Task: estimate the r2SCAN result for Al3Zr4 (space group No. 191).
Answer: atomic volume 19.8 Å³ per atom

Task: estimate the HSE06 result for ZnHgGe2As4 (space group No. 82).
Answer: calculated energy gap 0.37 eV